WMo3S8 [P-6m2], Nb substituting for W, 1 in 4 / MACE-MPA-0+D3(BJ) (machine-learned potential) / energy of substitution: -0.25 eV
Ga<sub>3</sub>Al<sub>2</sub>P<sub>3</sub>As<sub>2</sub> [No. 8], substitutional Ni on the Al site (NiAl) (next to 1 As and 3 P), site fraction 1/6 / DFT (r2SCAN) / energy of substitution: 2.23 eV
ThCr2Si2-type BaRu<sub>2</sub>As<sub>2</sub>, substitutional Si on the As site (SiAs), site fraction 1/10 / DFT (PBE) / energy of substitution: 0.19 eV
ZrTi3Si4 [Pm], Hf substituting for Zr, 1 in 4 / DFT-LDA / energy of substitution: 0.15 eV
BaFe2Al9 [P6/mmm], Cr substituting for Fe, 1 in 4 / DFT (PBEsol) (remark: doubtful: it includes the strain energy of another functional's geometry) / energy of substitution: 1.71 eV
GeSi<sub>3</sub> [No. 26], substitutional Sb on the Ge site (SbGe), site fraction 1/8 / DFT (PBEsol) / energy of substitution: 0.98 eV
Ge<sub>3</sub>Si<sub>7</sub> [No. 8], substitutional Bi on the Ge site (BiGe) (site 1 of 3), site fraction 1/9 / SevenNet-l3i5 (machine-learned potential) / energy of substitution: 1.48 eV
InGaN<sub>2</sub> [No. 115], substitutional Sn on the In site (SnIn), biaxially strained by -0.5% in the ordered crystal's own (001) plane, 1 out of 8 / DFT (PBEsol) (remark: doubtful) / energy of substitution: 0.46 eV
MoSTe, substitutional Bi on the Te site (BiTe) in a sheet, site fraction 1/12 / DFT (PBEsol) / energy of substitution: 1.36 eV
BaFe<sub>2</sub>PAs [No. 107], substitutional Cs on the Ba site (CsBa), site fraction 1/5 / DFT (PBEsol) / energy of substitution: 1.84 eV
MgZn5O6 [R3], Al substituting for Zn (site 1 of 3), 1 in 20 / PBE+D3(BJ) (remark: doubtful: it includes the strain energy of another functional's geometry) / energy of substitution: -2.62 eV
HfTa<sub>2</sub>C<sub>3</sub> [No. 164], substitutional Mn on the Ta site (MnTa), site fraction 1/8 / revTPSS (remark: doubtful: it includes the strain energy of another functional's geometry) / energy of substitution: 2.85 eV
CaTaFe<sub>4</sub> [No. 216], substitutional Ti on the Ta site (TiTa), site fraction 1/4 / PET-OMat-S (machine-learned potential) / energy of substitution: -0.40 eV
NaSnSb [P63mc], Si substituting for Sb, 1 in 8 / LAK (remark: doubtful: it includes the strain energy of another functional's geometry) / energy of substitution: 1.04 eV
CuAl7 [C2/m], In substituting for Al (site 1 of 4), 1 in 21 / PBE+D4 (remark: doubtful: the cell isn't fully relaxed) / energy of substitution: 0.93 eV
NbWAl<sub>6</sub> [No. 65], substitutional Zn on the Al site (ZnAl) (site 1 of 3), site fraction 1/24 / SevenNet-l3i5 (machine-learned potential) / energy of substitution: 0.52 eV
Hf3TiN4 [Pmmm], W substituting for Hf (site 1 of 2), 1 in 12 / MACE-MPA-0 (machine-learned potential) / energy of substitution: 3.23 eV
NbMoCN [No. 156], substitutional Cl on the C site (ClC), site fraction 1/9 / SevenNet-l3i5 (machine-learned potential) / energy of substitution: 1.49 eV
SnGe<sub>6</sub>Pb [No. 156], substitutional In on the Ge site (InGe) (site 4 of 6), site fraction 1/24 / DFT (PBEsol) (remark: doubtful: it includes the strain energy of another functional's geometry) / energy of substitution: 0.11 eV
Pd<sub>2</sub>Ge [No. 157], substitutional Si on the Ge site (SiGe) (site 1 of 2), site fraction 1/9 / PET-MAD-S 1.6 (machine-learned potential) / energy of substitution: -0.42 eV
Pb5Sn2S4Se3 [C2], P substituting for S (site 1 of 4), 1 in 8 / DFT (r2SCAN) (remark: doubtful: it includes the strain energy of another functional's geometry) / energy of substitution: 1.36 eV
hafnium(IV) telluride (HfTe<sub>2</sub>) [No. 227], substitutional Ti on the Hf site (TiHf), site fraction 1/16 / PET-OMat-S (machine-learned potential) / energy of substitution: 0.52 eV
Sn<sub>2</sub>Si<sub>3</sub>Ge<sub>5</sub> [No. 8], substitutional Al on the Sn site (AlSn) (site 2 of 2), site fraction 1/6 / DFT (PBE) (remark: doubtful) / energy of substitution: -0.12 eV
Tl<sub>3</sub>NbSe<sub>4</sub> [No. 217], substitutional Mo on the Nb site (MoNb), site fraction 1/4 / DFT (r2SCAN) (remark: doubtful: it includes the strain energy of another functional's geometry) / energy of substitution: 2.06 eV
Hg3SeTe2 [I-4m2], S substituting for Se, 1 in 5 / DFT (r2SCAN) / energy of substitution: 0.18 eV
Cs [P63/mmc], Ba substituting for Cs, 1 in 36 / PET-OMat-S (machine-learned potential) / energy of substitution: 0.58 eV
MgInAlO<sub>4</sub> [No. 160], substitutional Sn on the Al site (SnAl), site fraction 1/4 / DFT-LDA (remark: doubtful: it includes the strain energy of another functional's geometry) / energy of substitution: 5.39 eV
Mg<sub>2</sub>SSe [No. 160], substitutional Cd on the Mg site (CdMg) (next to 3 S and 1 Se), site fraction 1/14 / DFT (r2SCAN) / energy of substitution: 1.59 eV
NaCl-type strontium monotelluride, substitutional Hg on the Sr site (HgSr), site fraction 1/16 / DFT-LDA (remark: doubtful: it includes the strain energy of another functional's geometry) / energy of substitution: 4.39 eV
ZrTiN<sub>2</sub> [No. 166], substitutional W on the Ti site (WTi), site fraction 1/7 / DFT (PBE) / energy of substitution: 3.20 eV
Sr<sub>2</sub>HfTiO<sub>6</sub> [No. 87], substitutional Pb on the Sr site (PbSr), site fraction 1/6 / DFT (PBE) / energy of substitution: 4.19 eV
Sn<sub>2</sub>GeSTe<sub>2</sub> [No. 156], substitutional Sb on the Ge site (SbGe), site fraction 1/4 / DFT (PBE) / energy of substitution: 0.58 eV